Computed values

In8P3As5 in Pm, Pm order with 42% unlike pairs by GFN1-xTB (tight binding) -> total energy with respect to the Amm2 configuration with 42% unlike-atom pairs -0.568 meV per atom